Calculated properties

LuScTaNbO₈ (No. 3), +1.5% biaxial strain in the (010) plane by PBEsol => calculated smallest direct gap 3.590 eV
anti-bixbyite Mg₃P₂ by PBE+D3(BJ) => calculated smallest direct gap 1.601 eV [experiment: band gap 1.6 eV (approximate value)]